DFT results

[HSEsol] Ti3Ir2Zn3 (P-62m), neutral Ir-on-Ti antisite, 24-atom cell: DOS near E_F (about ±0.4 eV) = 0.409 states/eV per atom
[HSE06] SrAgCuSi2 (I-4m2), Cd substituting for Ag, 1 in 5: DOS near E_F (about ±0.4 eV) = 0.251 states/eV per atom
[r2SCAN+SOC] CsNaCd2Sb2 (P-3m1), Bi replacing Sb (BiSb), 1 out of 8: DOS near E_F (about ±0.4 eV) = 0.069 states/eV per atom
[SG4] Ni10Si2SeS3 (Amm2): DOS near E_F (about ±0.4 eV) = 0.565 states/eV per atom
[TM] Nb5WC2N4 (Imm2): DOS near E_F (about ±0.4 eV) = 0.326 states/eV per atom
[r2SCAN+SOC] La2Rh3Au (R-3m): DOS near E_F (about ±0.4 eV) = 0.617 states/eV per atom
[optPBE-vdW] Ti2MnFe (Fm-3m), neutral vacant Ti site (VTi), 32 atoms/cell: DOS near E_F (about ±0.4 eV) = 0.865 states/eV per atom, electron spin polarization in an energy window around E_F = -26.01 %, net spin magnetisation per cell = 9.289 μ_B, maximum site-projected spin moment = 2.051 μ_B
[HSE06] MnPd2Au (P4/mmm): DOS near E_F (about ±0.4 eV) = 0.252 states/eV per atom, electron spin polarization in an energy window around E_F = -4.38 %, maximum site-projected spin moment = 4.523 μ_B
[HSE06] Ru4NiAl4Ge (Cm): DOS near E_F (about ±0.4 eV) = 0.190 states/eV per atom, formation energy referenced to the C2/m phases of Ru4NiGe5 and Ru4NiAl5 = -76.35 meV/atom
[r2SCAN] Ni4AuGa3 (P4/mmm), neutral Ga vacancy (site 3 of 3), 32-atom cell: DOS near E_F (about ±0.4 eV) = 0.472 states/eV per atom
[PBEsol] Mg2HfGa5 (C2/m) (remark: doubtful): DOS near E_F (about ±0.4 eV) = 0.371 states/eV per atom
[r2SCAN+SOC] Li4AgCu (Amm2): DOS near E_F (about ±0.4 eV) = 0.325 states/eV per atom
[r2SCAN+SOC] MoN (P3m1), Br replacing N (BrN), 1 out of 18: DOS near E_F (about ±0.4 eV) = 0.544 states/eV per atom
[LDA] Hf4MoC3N2 (R-3m): DOS near E_F (about ±0.4 eV) = 0.258 states/eV per atom
[PBEsol] NbRhCu4 (F-43m), Ir replacing Rh (IrRh), 1 out of 4: DOS near E_F (about ±0.4 eV) = 0.394 states/eV per atom
[rSCAN] L12 SnNi3 (Pm-3m): DOS near E_F (about ±0.4 eV) = 0.784 states/eV per atom